Calculated properties

formula & symmetry & system & method & surface energy [J/m2] \\
\hline
potassium bismuth tungsten oxide KBiW$_2$O$_8$ & C2/c & (110) face & r2SCAN & 0.52 \\
SnC$_6$P$_2$H$_{18}$Cl$_4$ & P2$_1$/c & (011) face & r2SCAN & 0.06 \\
L10 CrPt & P4/mmm & (101) surface & r2SCAN & 2.07 \\
NaBa$_{16}$Ag$_7$Sc$_8$O$_{32}$ & I4/mmm & (112) face & r2SCAN & 1.20 \\
lithium niobium oxide LiNb$_2$O$_5$ & Cmcm & (023) face & r2SCAN & 0.84 \\
CaNi2SiP & P4/nmm & (112) surface, no spin & r2SCAN & 1.30 \\
niobium nickel silicide Nb$_3$NiSi$_3$ & C2/m & (113) face, no spin & PBEsol & 2.13 \\
Tm3InN & Pm-3m & (211) surface & r2SCAN & 1.54 \\